crystal  system  functional  remark  (+2/0) charge transition level above the VBM of GaN [eV]
N vacancy plus H close to the interface between SiO2 and a polar face of GaN  at a depth of 3.9 Å in GaN, measured from interface 1 between its Ga face (0001) and SiO2  HISS  one site in one model; the passivant doesn't stay bonded at the defect; the same calculation in HSE06 missed its lab check  2.58